Simulation summary

r2SCAN meta-GGA run on magnesite (MgCO3) (space group R-3c), at 300 K finished: cubic forces at classical thermal displacements percent of harmonic = 12, four phonon percent of heat carrying phonons scattering = 12, tunnelling percent of conductivity = 2
r2SCAN meta-GGA run on HgAu2F8 (space group P4/mcc), at 300 K finished: cubic forces at classical thermal displacements percent of harmonic = 18, four phonon percent of heat carrying phonons scattering = 20, tunnelling percent of conductivity = 26
r2SCAN+rVV10 run on Cs2Sr2BiSb (space group P4mm), at 300 K finished: cubic forces at classical thermal displacements percent of harmonic = 22, four phonon percent of heat carrying phonons scattering = 19, tunnelling percent of conductivity = 6
r2SCAN+U run on melilite-type Eu2MnSi2O7, at 300 K finished: cubic forces at classical thermal displacements percent of harmonic = 15, four phonon percent of heat carrying phonons scattering = 13, tunnelling percent of conductivity = 32